Calculations on a neutral Ni vacancy in NiAl7 [P-1] (32-atom cell, Al-rich) with r²SCAN yield a formation energy E$_f$ of 0.7 eV.